Si-I, Fe–Al complex (Fe_i–Al_Si), charge +1, Cs symmetry, atom: the defect's Al, with 4 Si and 1 Fe as neighbours; r2SCAN meta-GGA; largest principal self-force constant with all other atoms frozen: 16.9 eV/Å²; self-force constant along the middle principal axis with the rest of the lattice frozen: 8.23 eV/Å²; on-site IFC (softest axis, other atoms fixed): 7.00 eV/Å²
diamond-cubic Ge, B–vacancy pair (V_Ge–B_Ge), spin-polarized, total moment 0 μB at charge state -1 and 1 μB at charge state -2; HSE06 hybrid DFT (remark: the spin is unsure; the pair isn't bound at some charges; depends on the cell's size; such barriers missed their lab check, and real ones can be far lower); Eb (Marcus), electron capture, q = -1: 0.30 eV
sinoite (Si2N2O), Co-on-Si substitution (Co_Si), charge -1, spin 2, about C1 symmetry, nucleus: Si with 1 O at 1.59 Å and 3 N at 1.73 to 1.74 Å, 3.16 Å from the atom with the most spin; PBEsol on HSE06 geometries; atomic spin population (Voronoi partitioning): 0.018 electrons
amorphous HfO2 with 6.7 OH per nm², after adsorbing 3.3 HCl per nm², reaction HCl(g) → HCl(surface, split or whole), 1.20 nm² cell; RPBE//r2SCAN+rVV10 (remark: not checked against measurements; a rebuilt layer, which a real surface needn't reach; one patch of a glass that a learned potential made); mean reaction energy between 1.7 nm⁻² and this coverage: -0.25 eV
gas-phase dissociative ionization e⁻ + CH2NMe2 → NMe2⁺ (rearranged) + CH2 + 2 e⁻, parent molecule: dimethylaminomethyl radical; PBE0-D3(BJ)//ωB97X-D3(BJ) (remark: not checked against measurements); thermochemical threshold Eth(0 K): 9.95 eV
a free-standing (100) film of 4 cation layers cut from antipolar orthorhombic (Pbca) ZrO2, indexed on a 10.1 × 5.3 × 5.1 Å cell, bare; LDA on r2SCAN+rVV10 geometries (remark: not checked against measurements; it may have no barrier to the lower form; only metastable); surface energy per unit area (mean of both faces): 1.94 J/m²; energy with respect to the bulk monoclinic (P21/c) phase: 837.3 meV per cation; absolute vacuum-level difference between the two surfaces: 0.00 eV
cubic GaP, Ag at an interstitial site (Ag_i), μi = μi(pure element) for every species; r2SCAN with HSE06 band edges (remark: a lower state may be missing; not checked against measurements); defect formation energy with EF halfway between the VBM and CBM: 2.79 eV; most stable charge state with the Fermi level at midgap: 1 e
(0001)-oriented crystalline SiO2 (α-quartz) with 9.7 geminal surface hydroxyls per nm², Si atom (bonded to 2 H, and to O of the surface) of intact adsorbed SiH2, adsorption density 0.70 nm⁻²; r2SCAN ΔSCF on r2SCAN+rVV10 geometries (remark: not checked against measurements); shift in Si 2p3/2 core ionisation energy relative to silicon attached to 2 H in SiH2 gas: -2.59 eV; initial-state contribution to the Si 2p3/2 core-level shift relative to Si bonded to 2 H in gas-phase SiH2: -0.96 eV; final-state relaxation contribution to the Si 2p3/2 chemical shift from silicon bonded to 2 hydrogen atoms in the free SiH2 molecule: -1.63 eV